Task: estimate the r²SCAN result for an O atom (bonded to 2 In and 2 Zn; 3.24 Å from the defect) at an O vacancy holding one H (charge +1; as H on metal; the missing O was bonded to 2 In and 2 Zn; nearest metals In at 1.9 Å, Zn at 2.0 Å, Zn at 2.2 Å, In at 3.0 Å and Ga at 3.0 Å) in amorphous In-Ga-Zn oxide (In:Ga:Zn = 1:1:4) (remark: not checked against measurements; a learned potential made the glass; without the cell's charged background, about 0.2 eV higher per unit of positive charge; with the core hole its sign may differ).
Answer: O 1s binding energy shift in the initial-state approximation, relative to the O mean in the pristine film 0.42 eV and initial-state O 1s core-level binding energy shift relative to the same atom in the defect-free structure 0.30 eV

Task: estimate the r²SCAN result for an O atom (bonded to 2 Ga and 1 Zn; 3.60 Å from the defect) at interstitial H (charge +1; as a hydroxyl; nearest metals Zn at 2.5 Å, Ga at 2.5 Å, Zn at 2.5 Å, Zn at 2.6 Å and Ga at 2.8 Å) in a-Ga-Zn-O (cation ratio Ga:Zn = 1:1) (remark: not checked against measurements; a learned potential made the glass; includes a lasting rearrangement of the glass; without the cell's charged background, about 0.2 eV higher per unit of positive charge; with the core hole its sign may differ).
Answer: O 1s binding energy shift in the initial-state approximation, relative to the O mean in the pristine film -0.48 eV and initial-state O 1s core-level binding energy shift relative to the same atom in the defect-free structure -0.01 eV

Q: What does r²SCAN give for an O atom (bonded to 1 In and 3 Zn; 2.22 Å from the defect) at an O vacancy with one H 2.4 Å away (charge -1; as H on metal; the missing O was bonded to 1 In and 3 Zn; the metals nearest to the vacant site are In at 1.7 Å, Zn at 1.8 Å, Zn at 2.0 Å, Zn at 2.3 Å and In at 3.3 Å) in a-In-Zn-O (cation ratio In:Zn = 1:3) (remark: not checked against measurements; a learned potential made the glass; it may ionize in a larger cell; metals trap two of the electrons, and in HSE06 such forms are almost never as stable as charge +1; without the cell's charged background, about 0.2 eV higher per unit of positive charge; with the core hole its sign may differ)?
A: The O 1s binding energy shift in the initial-state approximation, relative to the O mean in the pristine film is -0.07 eV and the initial-state O 1s core-level binding energy shift relative to the same atom in the defect-free structure is 0.51 eV.

Q: What does r²SCAN give for an O atom (bonded to 1 In, 1 Ga and 1 Zn; 3.00 Å from the defect) at an O vacancy holding one H (charge -1; as H on metal; the missing O was bonded to 2 In and 2 Zn; nearest metals In at 1.4 Å, In at 2.3 Å, Zn at 2.4 Å, Zn at 3.1 Å and Zn at 3.1 Å) in amorphous InGaZnO_x (In/Ga/Zn molar ratio 2/1/3) (remark: not checked against measurements; a learned potential made the glass; it may ionize in a larger cell; metals trap two of the electrons, and in HSE06 such forms are almost never as stable as charge +1; without the cell's charged background, about 0.2 eV higher per unit of positive charge; with the core hole its sign may differ)?
A: The O 1s binding energy shift in the initial-state approximation, relative to the O mean in the pristine film is -0.36 eV and the initial-state O 1s core-level binding energy shift relative to the same atom in the defect-free structure is -0.03 eV.

Q: What does r²SCAN give for an O atom (neighbours Ga at 1.93 Å (which has 4 O), In at 2.04 Å (4 O), In at 2.22 Å (5 O), Zn at 2.23 Å (5 O); 2.28 Å from the defect) at an O vacancy holding one H (charge -1; as H on metal; the missing O was bonded to 1 In, 2 Ga and 1 Zn; nearest metals Ga at 1.8 Å, Ga at 2.2 Å, In at 2.5 Å, Ga at 3.0 Å and Zn at 3.2 Å) in amorphous InGaZnO_x (In/Ga/Zn molar ratio 3/2/1) (remark: not checked against measurements; a learned potential made the glass; it may ionize in a larger cell; metals trap two of the electrons, and in HSE06 such forms are almost never as stable as charge +1; includes a lasting rearrangement of the glass; without the cell's charged background, about 0.2 eV higher per unit of positive charge; with the core hole its sign may differ)?
A: The O 1s binding energy shift in the initial-state approximation, relative to the O mean in the pristine film is -0.21 eV and the initial-state O 1s core-level binding energy shift relative to the same atom in the defect-free structure is -0.75 eV.

Q: What does r²SCAN give for an O atom (bonded to 2 Ga and 1 Zn; 1.77 Å from the defect) at interstitial H (charge +1; as a hydroxyl; nearest metals Zn at 2.3 Å, Zn at 2.4 Å, Zn at 2.5 Å, Ga at 2.8 Å and Zn at 2.8 Å) in amorphous InGaZnO_x (In/Ga/Zn molar ratio 1/3/6) (remark: not checked against measurements; a learned potential made the glass; without the cell's charged background, about 0.2 eV higher per unit of positive charge; with the core hole its sign may differ)?
A: The O 1s binding energy shift in the initial-state approximation, relative to the O mean in the pristine film is 0.40 eV and the initial-state O 1s core-level binding energy shift relative to the same atom in the defect-free structure is 0.41 eV.

Q: What does r²SCAN give for an O atom (bonded to 4 In; 2.75 Å from the defect) at interstitial H (charge +1; as a hydroxyl; nearest metals In at 2.5 Å, In at 2.6 Å, In at 2.7 Å, In at 2.8 Å and Zn at 2.9 Å) in a-In-Zn-O (cation ratio In:Zn = 5:1) (remark: not checked against measurements; a learned potential made the glass; without the cell's charged background, about 0.2 eV higher per unit of positive charge; with the core hole its sign may differ)?
A: The O 1s binding energy shift in the initial-state approximation, relative to the O mean in the pristine film is 0.39 eV and the initial-state O 1s core-level binding energy shift relative to the same atom in the defect-free structure is 0.22 eV.

Task: estimate the r²SCAN result for an O atom (bonded to 4 In; 3.87 Å from the defect) at interstitial H (charge +1; as a hydroxyl; nearest metals In at 2.6 Å, In at 2.6 Å, In at 2.8 Å, Ga at 2.8 Å and Ga at 3.0 Å) in a-In-Ga-O (cation ratio In:Ga = 2:1) (remark: not checked against measurements; a learned potential made the glass; without the cell's charged background, about 0.2 eV higher per unit of positive charge; with the core hole its sign may differ).
Answer: O 1s binding energy shift in the initial-state approximation, relative to the O mean in the pristine film -0.05 eV and initial-state O 1s core-level binding energy shift relative to the same atom in the defect-free structure 0.03 eV